According to RPBE ΔSCF on r2SCAN+rVV10 geometries, a surface Ru atom (bonded to 9 Ru, and to O of the adsorbate; 0.1 Å above the adsorbate-free surface's top heavy atom; one of 3 alike) beside intact adsorbed Hf(OMe)4 on bare (0001)-oriented ruthenium surface (coverage 0.99 per nm²) (remark: its lab check passed, but had no case like this) has a Ru 3d5/2 BE (vs. E_F, one-point calibration to experiment) of 279.89 eV and a Ru 3d5/2 core-level shift with respect to the substrate line of -0.10 eV.

According to r2SCAN ΔSCF on r2SCAN+rVV10 geometries, a surface Ru atom (bonded to 6 Al and 4 Ru, and to 2 C of the adsorbate; 0.2 Å above the adsorbate-free surface's top heavy atom) beside intact adsorbed tricarbonyl(2,3-dimethylbutadiene)ruthenium on bare RuAl(110) surface (coverage 1.00 per nm²) (remark: its lab check passed, but had no case like this; its calibration, in a metal, may not carry over; at best metastable, as a reacted form is lower) has a Ru 3d5/2 BE (vs. E_F, one-point calibration to experiment) of 279.24 eV.